Si(100)-(2×1) with one Br on each dimer atom and adsorbed NH<sub>3</sub>, molecular adsorption, coverage 0.85 nm⁻²
functional: r2SCAN+rVV10
deformation energy of the surface: 0.00 eV
deformation energy of the adsorbate: 0.00 eV
interaction energy of the deformed adsorbate and surface: -0.20 eV
nonlocal dispersion term of the adsorption energy: -0.08 eV
zero-point energy change on adsorption: 0.03 eV
highest harmonic wavenumber of the adsorbate: 3584 cm-1